DFT (r2SCAN) run on ordered Zr1.5Ti1.5CN2 in Pmm2 finished: atomic volume = 11.1 Å³/atom
DFT (LDA) run on FeCo2Ni9 in P4/mmm finished: calculated band gap Eg = 0.00 eV
DFT (r2SCAN) run on Hf2NbGe2 in P4/mbm finished: length of lattice vector a = 6.928 Å, lattice parameter c = 3.753 Å, crystallographic density Dx = 10.97 g cm⁻³, average nearest-neighbour interatomic distance = 2.637 Å
optB88-vdW run on TiVGe4 in F222, (001) plane strained biaxially by +0.8% finished: DOS near EF (about ±0.2 eV) = 0.471 states/eV per atom
vdW-DF3-opt1 run on Pd2AlPb in P21/c (remark: doubtful: it includes the strain energy of another functional's geometry) finished: E_f = -0.51 eV/atom
hybrid DFT (HSE06) run on CaIn2Sb in P4/mmm finished: DOS near EF (about ±0.2 eV) = 0.398 states/eV per atom
r²SCAN+rVV10 run on CO2 in Fm-3m finished: E_f = 2.41 eV/atom
DFT-PBEsol run on Sr2HfPbO6 in R3 finished: low-frequency dielectric constant = 48.0